Calculated properties

formula & space group & case & functional & volume [Å³/atom] \\
\hline
CdMgZn$_2$Se$_4$ & P3m1 & - & GGA-PBEsol & 25 \\
Ga$_2$AsP & P2/m & superlattice with a 1 + 1 repeat & PBE+D3 & 22 \\
PbSnSTe & P4/mmm & - & PET-MAD-S 1.6 (machine-learned potential) & 30 \\
PdBrCl & R3m & superlattice with a 1 + 1 repeat & vdW-DF-cx & 22 \\
SnGeSeS & Cm & superlattice with a 4 + 4 repeat & GGA-PBEsol & 23 \\
K2SnGeSb2 & P3m1 & 2 + 2 superlattice & r²SCAN & 35 \\
Ta$_2$HfNbV$_2$C$_4$ & Pc & superlattice with a 2 + 2 repeat & GGA-PBE & 12 \\
PtPdTe$_4$ & P2/m & - & GGA-PBEsol & 24 \\